Simulation summary

formula  space group  system  functional  remark  average carrier speed at the Fermi level [×10⁵ m/s]
CaPdIn  Pnma  r2SCAN structure, axes b < a < c  GGA-PBEsol  -  6.22
Chevrel phase LiMo6S8  -  r2SCAN structure  GGA-PBEsol  -  2.17
BaPd2As2  I4/mmm  r2SCAN structure  LAK  -  6.67
TiSnSb  Fddd  r2SCAN structure, axes a < b < c  HSE  -  5.71
La3TiSb5  P63/mcm  r2SCAN structure  HSE  without dispersion, so weakly bound layers or chains may lie too far apart  7.39
SrCu2As2  I4/mmm  r2SCAN structure  GGA-PBEsol  -  5.63
AlB2-type lutetium diboride  -  r2SCAN structure  r²SCAN  -  7.61
Y3InC  Pm-3m  r2SCAN structure  HSE  its Fermi surface is small, so slight doping could change this greatly  3.56
IrCuAl2  Cmme  r2SCAN structure, axes a < c < b  LAK  -  5.83
Y5Ge4  Cmce  r2SCAN structure, axes b < c < a  LAK  -  3.69
Ca3Ni4Ga4  I-43m  r2SCAN structure  LAK  -  3.85
Hf3Cu4Si2  P-62m  r2SCAN structure  HSE  -  4.00
RuSn2  I4/mcm  r2SCAN structure  GGA-PBEsol  -  6.30
YRhB4  Pbam  r2SCAN structure, axes c < a < b  LAK  -  4.05
Ca5Ag3  I4/mcm  r2SCAN structure  GGA-PBEsol  -  4.23
NbOsTe4  Pmn21  r2SCAN structure, axes a < b < c  r²SCAN  without dispersion, so weakly bound layers or chains may lie too far apart  2.89
tetragonal Pt3Al  P4/mbm  r2SCAN structure  r²SCAN  -  4.27
L12 Ni3Sn  Pm-3m  r2SCAN structure  GGA-PBEsol  -  1.80
Ca5Ir  Pnma  r2SCAN structure, axes c < a < b  GGA-PBEsol  -  3.30
BaIr2P2  I4/mmm  r2SCAN structure  HSE  -  6.54
YSn2  Cmcm  r2SCAN structure, axes c < a < b  HSE  -  9.44
TaSn2  Fddd  r2SCAN structure, axes a < b < c  LAK  -  5.18
BaPdSb2  Cmcm  r2SCAN structure, axes a < c < b  r²SCAN  without dispersion, so weakly bound layers or chains may lie too far apart  7.14
BaPtCd2  Cmcm  r2SCAN structure, axes a < c < b  r²SCAN  -  6.16
NbRh3  Pm-3m  r2SCAN structure  HSE  -  7.69
LuCuSb2  P4/nmm  r2SCAN structure  HSE  -  11.3
nickel monosilicide (NiSi)  Pmmn  r2SCAN structure, axes a < b < c  GGA-PBEsol  -  6.85
NaCl-type yttrium bismuthide  -  r2SCAN structure  GGA-PBEsol  without dispersion, so weakly bound layers or chains may lie too far apart  7.18
LiPt  P-6m2  r2SCAN structure  r2SCAN with spin–orbit coupling  -  9.03
LaMg4Cu  P-62m  r2SCAN structure  r2SCAN with spin–orbit coupling  -  4.17
CaRh2P2  I4/mmm  r2SCAN structure  HSE  -  4.47
Lu5Ni2In4  Pbam  r2SCAN structure, axes c < a < b  r²SCAN  -  4.53